With r2SCAN, we obtain for tetragonal Al2Th (I4_1/amd, No. 141) a magnetic moment of 0.00 μB/atom.

Calculations on monoclinic RuCoMgSc5 (Cm, No. 8) with r2SCAN yield a current spin polarization (I_maj − I_min)/(I_maj + I_min) of -7 %, a ħω_p (minimum over directions) of 1.35 eV, a free-carrier plasma frequency along the direction where it is highest of 1.65 eV, a ρλ product of 36.8 10⁻¹⁶ Ω m², a best-axis resistivity scaling figure of merit ρ0 × λ of 30.4 10⁻¹⁶ Ω m² and a resistivity scaling figure of merit ρ0 × λ (worst axis) of 43.3 10⁻¹⁶ Ω m².